crystal & symmetry & functional & MLIP-predicted bulk modulus (Reuss average) at 300 K [GPa] \\
\hline
HfZr3O & P1 & a learned potential, Reuss's bound at 300 K, on a structure that the potential relaxed and DFT didn't & 130.2 \\